DFT results

According to SevenNet-0 (machine-learned potential), NiCoSi2 (space group P21) has a formation enthalpy of -0.56 eV per atom.
At the PET-OMat-S (machine-learned potential) level, Hg3S2Te (space group P3m1) shows a formation enthalpy of -0.10 eV per atom.
According to DFT-LDA, W4S3Se5 (space group P3m1) (remark: doubtful: it includes the strain energy of another functional's geometry) has a formation enthalpy of -0.75 eV per atom.
According to AM05, K3Mo2O7I (space group P63/mmc) (remark: doubtful: it includes the strain energy of another functional's geometry) has a formation enthalpy of -2.02 eV per atom.
At the revPBE level, LaYTi2Se6 (space group Fm-3m) shows a formation enthalpy of -1.15 eV per atom.
At the DFT-LDA level, AgInS2 (space group R-3m) shows a formation enthalpy of -0.56 eV per atom.
At the SevenNet-l3i5+D3(BJ) (machine-learned potential) level, MgHgZn3S5 (space group R3m) shows a formation enthalpy of -0.84 eV per atom.
According to DFT (PBEsol), Pb2SSe (space group C2/m) has a formation enthalpy of -0.54 eV per atom.
According to PBE+U, Li2Ni3GaO6 (space group C2) has a formation enthalpy of -1.68 eV per atom.
According to DFT (PBE), Li2VNbO6 (space group R-3) has a formation enthalpy of -2.39 eV per atom.
According to PET-OMat-S (machine-learned potential), ScCrInC (space group P-6m2) has a formation enthalpy of -0.28 eV per atom.
According to PBE+U, Fe4As2O9 (space group P21/c) has a formation enthalpy of -1.67 eV per atom.
According to PBE+D3(BJ), MoReSe4 (space group P21/m) has a formation enthalpy of -0.42 eV per atom.
At the PW91 level, AgCu2Al (space group R-3m) (remark: doubtful: it includes the strain energy of another functional's geometry) shows a formation enthalpy of -0.08 eV per atom.
According to DFT (PBEsol), Hg3SeTe2 (space group P-3m1) has a formation enthalpy of -0.07 eV per atom.
According to DFT (PBEsol), Cs2Pb2F3Br3 (space group Pmm2) has a formation enthalpy of -1.89 eV per atom.
At the DFT (PBE) level, IrCo2Ni (space group Pmm2) shows a formation enthalpy of 0.02 eV per atom.
According to DFT (PBE), La2ScAlO6 (space group R-3) has a formation enthalpy of -3.41 eV per atom.
At the DFT (PBEsol) level, YAl3N4 (space group Pm) shows a formation enthalpy of -1.57 eV per atom.
According to DFT (PBE), CaLuScTe2Se2 (space group P2/m) (remark: doubtful: it includes the strain energy of another functional's geometry) has a formation enthalpy of -1.58 eV per atom.
According to MACE-MPA-0 (machine-learned potential), Ni3Ag3Sn2 (space group Amm2) has a formation enthalpy of 0.05 eV per atom.
According to DFT (PBEsol), TiNbCN (space group R3m) has a formation enthalpy of -1.23 eV per atom.
At the PET-OMAD-S (machine-learned potential) level, MgVOs2C4 (space group P4mm) shows a formation enthalpy of 0.67 eV per atom.
According to DFT (PBEsol), Na3Cu3P2 (space group Pmmm) has a formation enthalpy of 0.24 eV per atom.
At the DFT (PBEsol) level, HgCd3S3Se (space group P3m1) shows a formation enthalpy of -0.49 eV per atom.
According to DFT (PBE), ZrTiN2 (space group Pmmn) has a formation enthalpy of -1.62 eV per atom.
At the vdW-DF-cx level, KLaNbRuO6 (space group F-43m) (remark: doubtful: it includes the strain energy of another functional's geometry) shows a formation enthalpy of -2.56 eV per atom.
According to DFT (PBE), WNbAl6 (space group P4/mmm) (remark: doubtful: it includes the strain energy of another functional's geometry) has a formation enthalpy of -0.27 eV per atom.
At the DFT (PBE) level, VMoN2 (space group R-3m) (remark: doubtful) shows a formation enthalpy of -0.54 eV per atom.
According to DFT (PBEsol), Ta3NbC4 (space group P2/c) has a formation enthalpy of -0.69 eV per atom.
According to DFT-LDA, Cs2SnF6 (space group P-3m1) (remark: doubtful: it includes the strain energy of another functional's geometry) has a formation enthalpy of -2.97 eV per atom.
At the MACE-MPA-0 (machine-learned potential) level, PtNi3Ge2Si2 (space group Pm) shows a formation enthalpy of -0.42 eV per atom.